DFT results

RuAl (Pm-3m), dissolved Co, rich limits set by the pure elements or spontaneous vacancies, ignoring other compounds; PBEsol on r2SCAN geometries (remark: the same calculation in r2SCAN missed its lab check; this route is in doubt); Ru-rich equilibrium activation enthalpy of diffusion via V_Ru, with its most stable site as the zero of energy: 4.11 eV; equilibrium activation energy for diffusion by the Al vacancy mechanism, relative to its most stable site (Ru-rich limit): 6.38 eV; equilibrium activation energy for diffusion by the Ru vacancy mechanism, relative to its most stable site (Al-rich limit): 2.86 eV; Al-rich equilibrium activation enthalpy of diffusion via V_Al, with its most stable site as the zero of energy: 10.13 eV
RuTi (Pm-3m, no. 221), solute Cu atoms, rich conditions defined by equilibrium with the elemental solids or by vacancy formation energies falling to zero, other intermetallic or compound phases disregarded; optB86b-vdW on r2SCAN geometries (remark: the same calculation in r2SCAN missed its lab check; this route is in doubt); Ru-rich equilibrium activation enthalpy of diffusion via V_Ru, with its most stable site as the zero of energy: 7.96 eV; equilibrium activation energy for diffusion by the Ru vacancy mechanism, relative to its most stable site (Ti-rich limit): 4.97 eV